Computed values

crystal	space group	case	theory	remark	result
ordered Hg$_{0.5}$Zn$_{0.5}$S	Pmn2$_1$, orthorhombic	S$_\text{Zn}$, optimal growth conditions for forming the defect	r²SCAN with HSE06 band edges	-	formation energy at the VBM for charge state +2 1.12 eV; formation energy at the VBM for charge state +1 1.14 eV; formation energy at the VBM for charge state 0 1.62 eV; formation energy at the VBM for charge state -1 2.90 eV; formation energy at the VBM for charge state -2 3.96 eV
Ca$_4$Ta$_2$O$_9$	P2$_1$/c, monoclinic	Va$_\text{O}$, site multiplicity 4, Wyckoff letter e, coordinates 0.2 0.7 0.63	HSE06 hybrid DFT	-	(1+/2+) charge transition level above the VBM 3.87 eV; (1+/2+) charge transition level below the CBM 1.71 eV; (0/1+) charge transition level above the VBM 4.50 eV; donor ionization energy (0/1+) 1.08 eV; acceptor ionization energy (1-/0) 5.30 eV; (1-/0) charge transition level below the CBM 0.28 eV
SiAsSe	Pnna, orthorhombic	-	r²SCAN+rVV10	-	layer thickness between outermost atomic planes 3.28 Å; interlayer distance in the bulk crystal 6.02 Å; shortest interlayer contact 3.72 Å
AgZnInSe$_3$	Cm, monoclinic	Va$_\text{In}$	r²SCAN+rVV10 with HSE06 band edges	further charges may be stable	number of unpaired spins in charge state +1 0.00; number of unpaired spins in charge state -2 1
ordered LiTa$_{0.5}$Nb$_{0.5}$O$_3$	R3, rhombohedral	F$_\text{O}$, 9b site (0.05, 0.34, 0.78)	HSE06 hybrid DFT	further charges may be stable	zero-phonon line (ZPL) for hole capture at q = 0 4.44 eV; relaxation energy for hole capture in charge state 0 0.66 eV; mean phonon energy ħω for hole capture at q = 0 96 meV; lower limit of the Huang-Rhys parameter for hole capture at q = 0 6.8; classical energy barrier for hole capture by multiphonon emission at charge 0 5.46 eV; E$_{em}$ (radiative h⁺ capture, initial charge 0) 3.78 eV
Co4Ni	I4/m	(121) surface, ending in Co4Ni over Co4Ni	r2SCAN meta-GGA	-	magnetic moment within the atomic spheres of the uppermost Co atoms 2.02 Bohr magnetons; magnetic moment within the atomic spheres of the uppermost Ni atoms 0.83 Bohr magnetons
CrTaS$_4$	P2/m, monoclinic	-	r²SCAN+rVV10	-	area-normalized exfoliation energy 19.3 meV Å⁻²; energy of exfoliation 65 meV per atom; exfoliation energy relative to a lower-energy bulk stacking 21.1 meV Å⁻²
Bi$_8$Te$_{4.5}$Se$_{4.5}$	R$\bar{3}$m, rhombohedral	random alloy	r²SCAN+rVV10	-	volume 32.5 Å³/atom